First-principles data

RPBE predicts that A15 Nb3Te has a ΔE_O (RPBE) of -2.07 eV.

RPBE predicts that the (110) face of rock salt PbSe (Fm-3m) has a ΔE_O (RPBE) of 1.93 eV, an adsorption energy of CO calculated with the RPBE functional of -0.02 eV and a RPBE adsorption energy of O relative to that of CO of 1.96 eV.

RPBE gives the (101) surface of IrPdB (Fdd2) a ΔE_O (RPBE) of -0.22 eV, a ΔE_C (RPBE) of 2.10 eV and a ΔE_C* − ΔE_O* (RPBE) of 2.321 eV.

RPBE gives Ni2InGe (P2_1/m) (remark: +0.43 eV on another face) a ΔE_O (RPBE) of 0.913 eV.

RPBE predicts that the (102) surface of Sc2CoIn (P4/mmm) has a ΔE_O (RPBE) of -2.45 eV.

RPBE predicts that the (0001) surface of InRu2O6 (P-3m1) has a ΔE_O (RPBE) of 2.89 eV, a ΔE_Cl (RPBE) of -0.98 eV and a ΔE_O* − ΔE_Cl* (RPBE) of 3.87 eV.

RPBE predicts that the (0001) face of PtTe (R-3m) has a ΔE_O (RPBE) of 2.07 eV, an adsorption energy of CO calculated with the RPBE functional of -0.01 eV and a RPBE adsorption energy of O relative to that of CO of 2.079 eV.

RPBE gives the (111) surface of CaZn10Al2 (Fmmm) (remark: relaxed again to a volume 9% larger than its try's) a ΔE_O (RPBE) of -0.93 eV, an adsorption energy of CO calculated with the RPBE functional of -0.33 eV and a RPBE adsorption energy of O relative to that of CO of -0.60 eV.

RPBE predicts that the (111) face of Pd2Se (Pnma) has a ΔE_O (RPBE) of 2.087 eV, an adsorption energy of OOH calculated with the RPBE functional of 4.17 eV and a RPBE adsorption energy of O relative to that of OOH of -2.08 eV.

RPBE gives the (010) face of La2Ni3 (Cmce) a ΔE_O (RPBE) of -2.62 eV, a ΔE_C (RPBE) of 1.87 eV and a ΔE_C* − ΔE_O* (RPBE) of 4.486 eV.

RPBE predicts that Hf8C5 (R-3m) has a ΔE_O (RPBE) of -3.14 eV.

RPBE gives the (10-10) face of Zr5CuSb3 (P6_3/mcm) a ΔE_O (RPBE) of -2.26 eV.

RPBE gives the (110) surface of TiFe7 (Im-3m) a ΔE_O (RPBE) of -1.33 eV, a ΔE_C (RPBE) of 0.93 eV and a ΔE_C* − ΔE_O* (RPBE) of 2.261 eV.

RPBE predicts that the (112) surface of FePd6Au (P4/mmm) has a ΔE_O (RPBE) of 0.83 eV, an adsorption energy of CO calculated with the RPBE functional of -1.47 eV and a RPBE adsorption energy of O relative to that of CO of 2.303 eV.

RPBE gives the (10-10) face of CuIr2O6 (P321) a ΔE_O (RPBE) of 2.18 eV, an adsorption energy of OH calculated with the RPBE functional of 0.48 eV and a RPBE adsorption energy of O relative to that of OH of 1.69 eV.

RPBE gives the (130) face of Hf3AlN (Cmcm) a ΔE_O (RPBE) of -2.775 eV.